Simulation summary

When yttrium incorporated on the hafnium sublattice paired with an oxygen-site vacancy in ferroelectric orthorhombic hafnium oxide (charge +2, spin 1/2, on the O site with 3 Hf at a mean 2.10 Å, about C1 symmetry, nucleus: O with 3 Hf at 2.11 to 2.17 Å and 1 Y at 2.82 Å, 2.63 Å from the atom with the most spin) is calculated with HSE06 (remark: the electron may be partly the host's own), the p-orbital spin population in the atom's PAW sphere is 0.028 electrons.
When cobalt incorporated on the aluminum sublattice in wurtzite aluminum nitride (P6₃mc) (charge +1, spin 5/2, about C3v symmetry, nucleus: N with 4 Al at 1.89 Å, 4.74 Å from the atom with the most spin, mean of 9 alike) is calculated with HSE06, the p-orbital spin population in the atom's PAW sphere is 0.010 electrons.